Computed values

clean Si(001)-2×1, strained by +3.0% in its plane, reaction SiH2Cl2(g) → SiHCl2* + H* (dissociative adsorption) at the two atoms of one dimer (bare Si and bare Si), 2.51 nm² cell
functional: transition-state theory on r2SCAN+rVV10
remark: this method missed its lab check on barriers
log10[k(800 °C)/s⁻¹], starting from the adsorbed state: 10.9
log10[k(1000 °C)/s⁻¹], starting from the adsorbed state: 11.0